{"formula": "Cs2CuF6K", "sg": "No. 225", "case": "S_F, 1-in-24 replacement", "xc": "PBE0-1/3", "net spin moment of the cell [μB]": 9, "largest spin moment on one atom [μB]": 1.369}
{"formula": "AlCa2Ni4Si3", "sg": "No. 21", "case": "Ge_Si (4-fold site), 1-in-9 replacement", "xc": "PBEsol", "density of states within about 0.4 eV of the Fermi level [states/eV per atom]": 0.620}